Computed values

α-ThSi2-type calcium disilicide by r²SCAN => unit-cell parameter a 4.265 Å, lattice parameter c 13.500 Å [experiment: a = 4.283, c = 13.52 Å (tetragonal)]
bare NiSi(010), in the setting Pnma, whose b is the shortest axis, surface Ni atom (bonded to 4 Si, and to Cl of the adsorbate; 0.2 Å above the adsorbate-free surface's top heavy atom; one of 2 alike) beside intact adsorbed SOCl2, coverage 0.89 per nm² by RPBE ΔSCF on r2SCAN+rVV10 geometries (remark: its lab check passed, but had no case like this; the thin slab distorts; the surface is metastable, as it has a lower form; its calibration, in a metal, may not carry over; at best metastable, as a reacted form is lower) => Ni 2p3/2 binding energy (referenced to the Fermi level, calibrated to one measured line) 852.89 eV
the gas-phase dissociative electron attachment e⁻ + Al(vinyl)3 → Al(vinyl)2⁻ + C2H3 by B2GP-PLYP-D3(BJ)//ωB97X-D3(BJ) (remark: not checked against measurements) => thermochemical reaction threshold ΔE(0 K) 2.87 eV
F⁻-mediated splitting of SiH2F-GeH3 (SiGe model cluster) at its Si–Ge bond under aqueous conditions, 3 additional explicit water molecules, 1 M etchant, associative mechanism by DLPNO-CCSD(T)/CBS//B3LYP-D4 plus ωB97M-V/SMD solvation (remark: this method missed its lab check; no saddle was found, so a constrained structure stands in for it; in ωB97M-V/SMD it lies below a neighboring minimum, so is no barrier from that side) => relative Gibbs energy of TS1 (Si-F formation, 25 °C, separated reactants taken as zero) 32.5 kJ/mol
lithium niobate (LiNbO3) (R3c), LiNbO3-type phase, uniaxially strained normal to (11-20), no Poisson relaxation by r²SCAN => ρv² of the slowest elastic wave at 7.5% elongation 4.4 GPa
HZO (HfZrO4) (Cmmm), point defect Ti_{Zr} by r2SCAN with HSE06 band edges (remark: the carriers may be the host's own; a charge may not be stable; this method missed its lab check) => lowest value of q among the stable charge states -2 e
monoanion [SiF(OH)4]⁻ in water solution, triangular bipyramid, multiplicity 1 by B3LYP-D4/C-PCM with no outer waters => O–H bond length for the most positively charged H 0.968 Å, vibrational ZPE 158.1 kJ/mol, coordination number of silicon 5
gas-phase reaction Ni(acac)2 → Ni(acac) + acac, acac: acetylacetonato by a collision-limit estimate on CCSD(T)//PBE0-D3(BJ) (remark: not checked against measurements; a ground state's spin is unsure) => log₁₀ of the upper-bound high-pressure-limit rate coefficient in s⁻¹ at 200 °C -20.2, log₁₀ of the upper-bound high-pressure-limit rate coefficient in s⁻¹ at 300 °C -12.8, log₁₀ of the upper-bound high-pressure-limit rate coefficient in s⁻¹ at 400 °C -7.7
electron-induced heterolytic cleavage GeFI → GeI⁺ + F⁻ in the gas phase by ωB97M-V//ωB97X-D3(BJ) (remark: not checked against measurements) => thermochemical reaction threshold ΔE(0 K) 9.14 eV
decomposition of adsorbed SiHN(CH3)2 to adsorbed SiN(CH3)2 and adsorbed H on the silicon-terminated (10-11) face of hexagonal MoSi2 by r2SCAN+rVV10//rev-vdW-DF2 (remark: not checked against measurements) => ΔEr (each adsorbed species calculated separately) -0.34 eV
gas-phase dissociative ionization e⁻ + Zr(OiPr)2 → Zr(OiPr)⁺ + OiPr + 2 e⁻ by PBE0-D3(BJ)//ωB97X-D3(BJ) (remark: not checked against measurements; a ground state's spin is unsure) => thermochemical reaction threshold ΔE(0 K) 10.61 eV
gas-phase dissociative electron attachment e⁻ + HfCp(OMe) → HfCp + OCH3⁻ by r2SCAN-D4//ωB97X-D3(BJ) (remark: not checked against measurements) => thermochemical reaction threshold ΔE(0 K) 3.77 eV
B2 NiAl (Pm-3m), Nb on Al's site by RPBE (remark: not checked against measurements) => triply degenerate eigenvalue of the elastic dipole tensor (> 0 for dilatation of the crystal) 6.4 eV
gas-phase oxidative addition Rh(acac)(cod) + NH3 → RhH(acac)(NH2)(cod), acac: acetylacetonate, cod: 1,5-cyclooctadiene by transition-state theory with Eckart tunneling on ωB97M-V//ωB97X-D3(BJ) (remark: this method missed its lab check on rates; may be far slower at low pressure) => decadic logarithm of the fraction of reactive collisions in the infinite-pressure limit at 100 °C -27.6, decadic logarithm of the fraction of reactive collisions in the infinite-pressure limit at 200 °C -22.7, decadic logarithm of the fraction of reactive collisions in the infinite-pressure limit at 300 °C -19.5, decadic logarithm of the fraction of reactive collisions in the infinite-pressure limit at 400 °C -17.1
a-In–Ga–Zn–O with cation ratio In:Ga:Zn = 1:2:1, In atom (neighbours O at 2.00, 2.10, 2.16, 2.17 and 2.27 Å; nearest metal Zn at 3.10 Å; 4.78 Å from the defect) at an O vacancy holding one H (charge 0; as H on metal; the missing O was bonded to 1 In and 2 Ga; nearest metals Ga at 1.9 Å, Ga at 1.9 Å, Zn at 3.0 Å, Ga at 3.1 Å and Ga at 3.2 Å) by HSE06 on r2SCAN geometries (remark: a learned potential made the glass; this form is never the stable one in HSE06) => s-orbital spin population in the atom's PAW sphere 0.010 electrons, p-electron spin moment of the atom within its PAW sphere 0.007 electrons, d-orbital spin population in the atom's PAW sphere 0.001 electrons
Cu(iPr-amd) adsorbed on Al-terminated θ-CuAl2(001) precovered with 3.8 CH3 per nm², 1.83 nm² cell, iPr-amd: N,N'-diisopropylacetamidinate by RPBE//rev-vdW-DF2 (remark: the same calculation in rev-vdW-DF2 missed its lab check on clean surfaces; the surface itself rearranges; the layer rearranges into a lower form than its reference; the search may have missed a lower arrangement of the layer) => adsorption energy E_ads (negative = bound) -2.46 eV, ΔE_ads relative to the clean surface (positive = weaker adsorption) 0.41 eV
dissociation of adsorbed CH3N(C)CH2CH2N(CH)CH3 into adsorbed CH3N(C)CH2CH2N(C)CH3 and H on the Al/Co-terminated CoAl(110) surface by rev-vdW-DF2 (remark: this method missed its lab check; no saddle was found on the path) => ΔE_max of the proposed path vs. adsorbed reactant 0.01 eV
reaction Ir(Me-amd)(CO)2* → Ir(CH3NC(CH2)NCH3)(CO)2* + H* on Si-terminated IrSi(011) (axes b < a < c), Me-amd: N,N'-dimethylacetamidinate by harmonic transition-state theory on rev-vdW-DF2 (remark: this method missed its lab check on barriers) => log10 of the rate constant of the forward reaction in s⁻¹ at 200 °C 1.6, log10 of the rate constant of the forward reaction in s⁻¹ at 300 °C 3.4, log10 of the rate constant of the forward reaction in s⁻¹ at 400 °C 4.7, log10 kb (s⁻¹ per site, unit coverages) at 300 °C 4.1, common logarithm of the reaction probability per molecule striking the surface from the gas at 300 °C 0.0
gaseous AlCl2(NiPr2), name: dichloro(diisopropylamido)aluminium by ωB97X-D3(BJ) => Al–Cl distance (center to ligand) 2.088 Å, r(Al-N) 1.755 Å, θ(Cl–Al–Cl) 116 degrees, smallest chlorine–aluminum–nitrogen angle 120 degrees, widest Cl–Al–N angle 124 degrees
clean Ru(0001), reaction Hf(OiPr)4 → C12H27HfO4* + H* (by C-H scission; Hf(OiPr)4 = tetraisopropoxohafnium) at a full inhibitor layer of butanethiol (bound by BuSH → C4H9S* + ½ H2; 5.7 per nm²), less one molecule per cell,, 1.57 nm² surface unit cell, gas-phase pressure of 10 Pa by transition-state theory on optB88-vdW//r2SCAN+rVV10 (remark: not checked against measurements; an unconfirmed saddle; with estimated vibrations) => Arrhenius activation energy of the reaction from the adsorbed state at 250 °C 1.15 eV, log10 of the first-order rate constant for reaction of the adsorbed species, in s⁻¹, at 250 °C 0.3, log10 of the back-reaction rate constant in s⁻¹ at 250 °C 9.8, log10 of the fraction of impinging molecules that react at 250 °C -7.4
monoclinic hafnium oxide, S_{O}–Vac_{O} complex, in the lowest-energy configuration along its migration path by r²SCAN (remark: a rival form or path lies close; not checked against measurements) => algebraically smallest eigenvalue of Pij, the elastic dipole tensor, in the 0 charge state (positive if the crystal expands) -4.4 eV, middle principal value of the elastic dipole tensor Pij at q = 0 (positive = expands the crystal) 4.2 eV, elastic dipole tensor, max. principal value (q = 0, > 0 for expansion) 20.5 eV
Si-terminated Mo3Si(110) with one Mo atom 0.6 Å below the surface replaced by Zn by BEEF-vdW on rescaled rev-vdW-DF2 geometries (remark: the same calculation in rev-vdW-DF2 missed its lab check on pure metals) => Zn-for-Mo substitution energy vs. solid zinc and molybdenum 0.69 eV, impurity segregation energy, E(this site) − E(same site type 4.1 Å deep) -1.00 eV
monoclinic gallium oxide, O_{i}–O_{i} complex, charge +2, at a 3-fold site of O, C1 symmetry, local vibrational mode: the highest of 2, shared by the defect's O and O by HSE06 at r2SCAN's lattice (remark: its lab check passed, but had no case like this) => harmonic wavenumber ν̃ 1073 1/cm
clean Rh(111), surface Rh atom (bonded to 9 Rh, and to S of the adsorbate; 0.1 Å above the adsorbate-free surface's top heavy atom; one of 3 alike) beside adsorbed atomic S, coverage 1.01 × 10¹⁴ cm⁻² by r2SCAN ΔSCF on r2SCAN+rVV10 geometries => Rh 3d5/2 binding energy (referenced to the Fermi level, calibrated to one measured line) 307.08 eV, binding energy offset of the rhodium 3d5/2 photoemission peak from the substrate's own peak -0.14 eV, initial-state term of ΔEB(Rh 3d5/2) relative to the substrate line -0.28 eV, Rh 3d5/2 final-state shift vs. the substrate line 0.14 eV